Simulation summary

DFT-PBEsol run on Sc6IrCo5 (C2/m), Mn dopant on a Co site (Mn_Co) (site 1 of 3), 1 in 15 finished: density of states within about 0.4 eV of the Fermi energy = 0.575 states/eV per atom, near-EF spin polarization = -15.18 %, net spin magnetization integrated over the cell = 2.183 Bohr magnetons, maximum local spin moment = 2.397 Bohr magnetons
HSE06+D3(BJ) run on ZrNbSnS6 (P3m1) finished: density of states within about 0.4 eV of the Fermi energy = 0.192 states/eV per atom
HSEsol run on TiNbAl2 (P4/mmm), neutral Ti antisite on the Al site (Ti_Al), 32-atom cell finished: density of states within about 0.4 eV of the Fermi energy = 0.474 states/eV per atom
DFT-PBEsol run on Mg2TiRh4In (P4/mmm), Si substituting for In, 1 in 4 finished: density of states within about 0.4 eV of the Fermi energy = 0.258 states/eV per atom
hybrid DFT (HSE06) run on BaCu2Si (Pmmn) finished: density of states within about 0.4 eV of the Fermi energy = 0.261 states/eV per atom
MGGAC run on ZrTi3C2S2 (P3m1) finished: density of states within about 0.4 eV of the Fermi energy = 0.295 states/eV per atom
rev-vdW-DF2 run on MoSi2-type Ti2Pd (I4/mmm), Hf dopant on a Ti site (Hf_Ti), 1 in 18 finished: density of states within about 0.4 eV of the Fermi energy = 0.794 states/eV per atom
r2SCAN+rVV10 run on Ti2MoSi2 (P4/mbm), Cr dopant on a Mo site (Cr_Mo), 1 in 6 finished: density of states within about 0.4 eV of the Fermi energy = 0.467 states/eV per atom
DFT-PBEsol run on Sr8PtBi5 (I-4), neutral Pt antisite on the Bi site (Pt_Bi) (site 1 of 2), 28-atom cell finished: density of states within about 0.4 eV of the Fermi energy = 0.469 states/eV per atom
r2SCAN+rVV10 run on D022 NbAl3 (I4/mmm), Fe dopant on an Al site (Fe_Al) (site 2 of 2), 1 in 27 finished: density of states within about 0.4 eV of the Fermi energy = 0.234 states/eV per atom, near-EF spin polarization = -13.14 %, net spin magnetization integrated over the cell = 4.215 Bohr magnetons, maximum local spin moment = 3.019 Bohr magnetons
DFT (r2SCAN) run on NbFePd14 (P4/mmm), Au dopant on a Pd site (Au_Pd) (site 4 of 5), 1 in 28 finished: density of states within about 0.4 eV of the Fermi energy = 0.893 states/eV per atom, near-EF spin polarization = -12.44 %, net spin magnetization integrated over the cell = 9.035 Bohr magnetons, maximum local spin moment = 3.602 Bohr magnetons
hybrid DFT (HSE06) run on Y7Ga3N2 (P2/m) finished: density of states within about 0.4 eV of the Fermi energy = 0.310 states/eV per atom